Simulation summary

Calculations on an O atom (neighbours Ga at 1.86 Å (which has 4 O), Zn at 2.01 Å (4 O), Zn at 2.06 Å (4 O), Zn at 2.15 Å (4 O); 2.42 Å from the defect) at an O vacancy (charge +2; the missing O was bonded to 2 Ga and 1 Zn; nearest metals Zn at 1.9 Å, Ga at 2.5 Å, Ga at 2.8 Å, Ga at 2.8 Å and Ga at 3.2 Å) in amorphous Ga-Zn oxide (Ga:Zn = 2:1) with r2SCAN with a full core hole (remark: such values missed their lab check; a learned potential made the glass) yield a shift of the onset of the O K-edge absorption (relative to the same atom without the defect) of 0.07 eV and a shift of the centroid of the O K-edge absorption (relative to the same atom without the defect) of -0.52 eV.
With PBEsol ΔSCF on r2SCAN geometries, we obtain for the Zr_Al–O_N pair in aluminum nitride (charge -2, atom: Al with 1 O at 1.86 Å and 3 N at 1.93 to 1.97 Å, 1.9 Å from the defect) (remark: such values missed their lab check, which had only other elements) a core-level Al 2p binding-energy shift (relative to the perfect crystal) of -1.26 eV.
With HSE06 on r2SCAN geometries, we obtain for an O atom (bonded to 2 Ga and 1 Zn; 3.29 Å from the defect) at an O vacancy holding one H (charge -1; as H on metal; the missing O was bonded to 2 In, 1 Ga and 1 Zn; nearest metals Ga at 1.9 Å, Zn at 2.1 Å, In at 2.2 Å, In at 2.4 Å and In at 3.6 Å) in a-InGaZnO (In:Ga:Zn = 3:2:1) (remark: such values missed their lab check; a learned potential made the glass; it may ionize in a larger cell; metals trap two of the electrons, and in HSE06 such forms are almost never as stable as charge +1) a quadrupole coupling C_Q of ¹⁷O of 5.79 MHz.
Calculations on an O atom (bonded to 1 In and 2 Ga at 1.82 to 2.27 Å) in amorphous In-Ga oxide (In:Ga = 1:1) (defect-free, quenched sample 6) with LAK on r2SCAN geometries (remark: such values missed their lab check; a learned potential made the glass) yield a quadrupole coupling C_Q of ¹⁷O of -3.68 MHz.
Calculations on the gas-phase ligand exchange Nb(CH3)3Cl2 + BH3 → NbH(CH3)2Cl2 + BH2CH3 with PW6B95-D3(BJ)//ωB97X-D3(BJ) (remark: not checked against measurements; part of the path wasn't followed, so the barrier may be higher) yield a transition-state enthalpy at 298 K (relative to the separated reactants, singlet path) of 16.0 kJ/mol.
Calculations on a cyclopentadienyl adlayer on Si-terminated Mo5Si3(110) (A = 1.68 nm²) with r2SCAN+rVV10//rev-vdW-DF2 (remark: not checked against measurements) yield a mean formation energy per adsorbate (4.2 per nm², against CH4(g) and H2(g)) of 6.21 eV, a mean formation energy per adsorbate (4.8 per nm², against CH4(g) and H2(g)) of 6.47 eV and a mean formation energy per adsorbate (6.0 per nm², against CH4(g) and H2(g)) of 6.83 eV.
Calculations on the reaction Sn-O + H2 → Sn-H + H-O of one molecule with one Sn-O bond in glassy SnO2 (single site chosen for a low-energy TS and product: bond length 1.93 Å, Sn under attack bound to 5 O, departing O bound to 2 Sn with a bond angle of 128°) with rev-vdW-DF2 on r2SCAN+rVV10 geometries (remark: the same calculation in r2SCAN+rVV10 missed its lab check on reaction energies; a learned potential made the glass; the search is unsure in glasses with a metal; reducing the cations instead may be far more favourable; the attacked bond doesn't fully break) yield a reaction energy (from the free gas and the empty glass, negative if favourable) of -0.67 eV.
With PBEsol on r2SCAN+rVV10 geometries, we obtain for a ferroelectric Pca2_1 Hf0.5Zr0.5O2(001) film sandwiched between N-terminated TiN(111) electrodes under short-circuit conditions (thickness: 10 cation planes, alloy: ordered, electrodes: TiN (B1) strained to the film, model: abrupt single-domain, P reference: cubic fluorite) (remark: not checked against measurements; an electrode reconstructed) an out-of-plane electric field in the film (negative if it opposes the polarization) of 6.9 MV/cm.
With DFT-r2SCAN, we obtain for an excess Ir atom in non-crystalline ZrSiO4 (q = 0, average of the lowest-energy sites of the cells) (remark: not checked against measurements; a learned potential made the glass) a solution energy (against bulk Ir) of 3.53 eV and a solution energy (against a free Ir atom) of -3.58 eV.
Calculations on the V_As–Si_As pair in gallium arsenide (charge -1, spin 1/2, about C1 symmetry, nucleus: Ga with 4 As at 2.45 to 2.46 Å, 4.13 Å from the atom with the most spin) with DFT-HSE06 (remark: this charge is never the stable one; the isotropic part lacks core polarization) yield a principal ⁶⁹Ga hyperfine value (smallest in size) of 141 MHz, a principal ⁶⁹Ga hyperfine value (middle in size) of 143 MHz and a principal ⁶⁹Ga hyperfine value (largest in size) of 160 MHz.
With DFT-HSE06, we obtain for the Ta_Hf–C_O pair in polar orthorhombic hafnium oxide in Pca21 (charge 0, spin 1/2, on the O site with 3 Hf at a mean 2.10 Å, about C1 symmetry, nucleus: Ta with 1 C at 1.96 Å and 6 O at 2.04 to 2.25 Å, part of the defect, 1.96 Å from the atom with the most spin) (remark: transition-metal guests' couplings missed their lab check; this charge is never the stable one; much of the isotropic part may be the PAW potential's error; the PAW potential made test molecules' isotropic parts too large; the electron may be partly the host's own; the orbital term is left out, and may be large; the isotropic part lacks core polarization; in a test radical the isotropic part was over 25% off the all-electron value) a principal ¹⁸¹Ta hyperfine value (smallest in size) of -50.9 MHz, a principal ¹⁸¹Ta hyperfine value (middle in size) of -53.4 MHz and a principal ¹⁸¹Ta hyperfine value (largest in size) of -89.0 MHz.
With TASK, we obtain for a Si vacancy with added 2 H near the interface of Si3N4 on Si(001) (1.2 Å into the Si from interface 1) (remark: one site in one model; one charge is only metastable; includes a wider rearrangement of the stack; the same calculation in HSE06 missed its lab check) a transition level above valence band of Si (+2/+1) of -0.93 eV, a transition level above valence band of Si (+2/0) of -1.10 eV, a transition level above valence band of Si (+1/0) of -1.28 eV, a transition level above valence band of Si (0/-1) of 1.86 eV and a transition level above valence band of Si (0/-2) of 1.63 eV.
Calculations on HCOOH adsorbed on Mo(321) already carrying 3.0 (CH3)3CN adsorbates per square nanometre (A = 1.67 nm²) with r2SCAN+rVV10//rev-vdW-DF2 (remark: the same calculation in rev-vdW-DF2 missed its lab check on clean surfaces; the layer rearranges into a lower form than its reference; the search may have missed a lower arrangement of the layer) yield an adsorption energy (negative if bound) of -1.69 eV.
Calculations on an O atom (neighbours Zn at 1.94 Å (which has 4 O), Zn at 1.95 Å (5 O), Ga at 1.97 Å (5 O), In at 2.50 Å (4 O); 3.4 Å from the defect) at an O vacancy holding one H (charge -1; as H on metal; the missing O was bonded to 1 In, 1 Ga and 1 Zn; nearest metals Ga at 1.5 Å, In at 1.8 Å, Zn at 2.3 Å, In at 3.4 Å and Ga at 3.6 Å) in a-InGaZnO (In:Ga:Zn = 1:4:1) with HSE06 on r2SCAN geometries (remark: such values missed their lab check; a learned potential made the glass; metals trap two of the electrons, and in HSE06 such forms are almost never as stable as charge +1) yield a quadrupole coupling C_Q of ¹⁷O of -3.18 MHz and a field-gradient asymmetry η of 0.66.
With PBE0-D3(BJ)//ωB97X-D3(BJ), we obtain for the gas-phase abstraction MoO2F2 + SiCl3 → MoO2F + SiCl3F (remark: the same calculation in ωB97M-V missed its lab check on activation energies) an activation enthalpy at 298 K (from separated reactants, doublet path) of 1.7 kJ/mol.
Calculations on a random distribution of B on the Al sublattice of nickel monoaluminide in Pm-3m (2.8 defects per 100 lattice sites, i.e. 6% of the Al sublattice) with DFT-PBEsol (remark: many defects may have changed form on relaxing) yield a typical distance from B to the nearest B of 4.27 Å, a typical distance from B to the nearest Al of 2.73 Å, a typical distance from B to the nearest Ni of 2.11 Å, a typical distance from Al to the nearest Al of 2.80 Å, a typical distance from Al to the nearest Ni of 2.44 Å and a typical distance from Ni to the nearest Ni of 2.79 Å.
With DFT-PBEsol, we obtain for cobalt in Fm-3m ((111)[1-10] shear loading, all other σ_ij = 0) a true shear stress (at 1.4% shear strain) of 1.26 GPa, a true shear stress (at 3.5% shear strain) of 3.03 GPa, a true shear stress (at 7% shear strain) of 5.29 GPa, a true shear stress (at 10.5% shear strain) of 6.79 GPa, a true shear stress (at 12.2% shear strain) of 7.22 GPa and a true shear stress (at 14% shear strain) of 7.36 GPa.
With r2SCAN on HSE06 geometries, we obtain for N on O's site next to O on N's site in Si2N2O in Cmc21 (charge +1, spin 1/2, about C1 symmetry, nucleus: Si with 4 N at 1.70 to 1.72 Å, 1.7 Å from the atom with the most spin) (remark: the isotropic part lacks core polarization) an isotropic ²⁹Si hyperfine coupling a of 30.6 MHz and an axial ²⁹Si hyperfine coupling b (A∥ = a + 2b) of -0.71 MHz.
With DFT-r2SCAN, we obtain for the point defect N_S in molybdenite (molybdenum disulfide) in P63/mmc (total spin moment of 1 μB in the 0 charge state and 0 μB in the -1 charge state) (remark: depends on the cell's size; from an extrapolated curve; such barriers missed their lab check, and real ones can be far lower) a classical capture barrier from the configuration-coordinate curves (hole capture at charge -1) of 0.29 eV.
Calculations on the band of the Si-N stretch of NH2 bonded to Si (mixed with the motion of the slab's own bonds; the higher in wavenumber of 2 such; one mode per cell) at the reacting site after the step N-H* + HfCl4 → N-HfCl3* + HCl on a-Si3N4 surface model with NH2 and NH terminations (areal densities of 4.3 and 4.3 nm⁻², respectively) (simulation cell of 1.2 nm²) with DFT-PBEsol (remark: such values missed their lab check in r2SCAN+rVV10; one small patch, and a learned potential made the glass; the product may have lower forms) yield a harmonic wavenumber of 887 cm-1.
With r2SCAN ΔSCF on r2SCAN+rVV10 geometries, we obtain for a C atom (bonded to H and 2 C; one of 3 alike) of intact adsorbed pyridine on bare In0.5Ga0.5As(110) (coverage 0.69 per nm²) (remark: its lab check passed, but had no case like this; the alloy is an ordered stand-in; less sure, as electrons probably drifted into a level that the hole pulls down) a core-level C 1s binding energy (from the vacuum level of the adsorbate-free surface, calibrated to one measured line) of 290.31 eV.
Calculations on the V_Ga–Cd_Ga pair in gallium nitride (total spin moment of 2 μB in the -2 charge state and 1 μB in the -3 charge state) with r2SCAN + one-dimensional multiphonon theory with HSE06 coupling (remark: the pair isn't bound at some charges; from an extrapolated curve; other routes probably dominate; such values missed their lab check badly, and real capture can be far faster) yield a direct multiphonon capture cross-section at 300 K (hole capture at charge -3) of 1.3e-22 cm².
With HISS, we obtain for interstitial Zn near the interface of amorphous Al2O3 on amorphous InGa3Zn2O8 (1.6 Å into the amorphous Al2O3 from interface 2, bonded to 4 O at charge +2) (remark: one site in one model; shallow levels aren't counted) a stable charge across the gap of amorphous InGa3Zn2O8 of 2 e.
With r2SCAN+rVV10, we obtain for the band of the Mo-O stretch of O bonded to Ga and Mo (the lower in wavenumber of 2 such; one mode per cell) at the reacting site after the step O-MoO2Cl* + H2O → O-MoO2(OH)* + HCl (earlier: MoO2Cl2 binds at O-H and loses Cl as HCl) on amorphous InGaZnO4 with a surface OH density of 6.9 nm⁻² (simulation cell of 1.2 nm²) (remark: not checked against measurements; one small patch, and a learned potential made the glass; the product may have lower forms) an infrared intensity (per cell, field normal to the surface) of 0.0 km/mol.
With r2SCAN ΔSCF on r2SCAN+rVV10 geometries, we obtain for an F atom (bonded to W, and to Zr of the surface; one of 3 alike) of intact adsorbed WF6 on bare monoclinic ZrO2(-111) (coverage 0.75 per nm²) (remark: its lab check passed, but had no case like this; at best metastable, as a reacted form is lower) a core-level F 1s binding energy (from the vacuum level of the adsorbate-free surface, calibrated to one measured line) of 690.90 eV.
Calculations on an N atom (in C4H13N2Si; bonded to 2 C and Si, and to In of the surface) of the adsorbed product of the step O-H* + SiH(NMe2)3 → O-SiH(NMe2)2* + HNMe2 on hydroxylated bixbyite In2O3(111), with 3.4 bridging OH per nm² (coverage 0.56 per nm²) with PBEsol ΔSCF on r2SCAN+rVV10 geometries (remark: not checked against measurements; the product may have lower forms) yield a core-level N 1s binding-energy shift (relative to N bonded to 2 C and Si in gaseous SiH(NMe2)3) of -0.37 eV.
Calculations on a vanadium dopant on a molybdenum site in molybdenum phosphide in P-6m2 with DFT-r2SCAN (remark: not checked against measurements) yield a solution energy (against bulk V and bulk Mo) of -0.34 eV.
Calculations on a C atom (bonded to 3 H and N; C-N 1.47 Å; one of 6 alike) of intact adsorbed Ti(NMe2)4 on bare RuAl(110) (coverage 1.00 per nm²) with PBEsol ΔSCF on r2SCAN+rVV10 geometries (remark: not checked against measurements) yield a core-level C 1s binding-energy shift (relative to C bonded to 3 H and N in gaseous Ti(NMe2)4, a mean over 8 such atoms, after adding the adsorbate-free surface's work function) of -0.64 eV.
Calculations on the reaction HfHCpN* → HfH(Cp)* + N* on Hf/N-terminated HfN(100) with RPBE//rev-vdW-DF2 yield an activation barrier from the adsorbed reactant of 2.58 eV.
Calculations on the P_Si–B_Si pair in 3C-silicon carbide (3C polytype, charge 0, Cs symmetry, local vibrational mode: the 4th highest of 4, mainly a stretch of C-B, in a phonon gap) with DFT-r2SCAN (remark: its lab check passed, but had no case like this) yield a harmonic wavenumber of 677 cm-1, a harmonic wavenumber (¹⁰B in place of ¹¹B at the defect's B) of 683 cm-1 and a harmonic wavenumber (¹³C in place of ¹²C at a C 1.77 Å from the defect's B) of 663 cm-1.
With DD-PBE0 on HSE06 geometries, we obtain for the Si_Ga–Mg_Ga pair in beta-gallium oxide (charge +1, spin 1/2, on the Ga site with 4 O at a mean 1.84 Å and the Ga site with 6 O at a mean 2.00 Å, about C1 symmetry, nucleus: Ga with 4 O at 1.83 to 1.87 Å, 4.36 Å from the atom with the most spin) (remark: the isotropic part lacks core polarization) an isotropic ⁶⁹Ga hyperfine coupling a of -5.02 MHz and an axial ⁶⁹Ga hyperfine coupling b (A∥ = a + 2b) of 1.33 MHz.
With DFT-r2SCAN, we obtain for Ru-site K in amorphous Ru70Ta30 (mean of the per-site values) (remark: a learned potential made the glass) a Bader charge of K of 0.49 e, a Bader volume of K of 12.7 Å³, a magnetic moment of K of 0 μB and a distance from K to its nearest atom of 2.62 Å.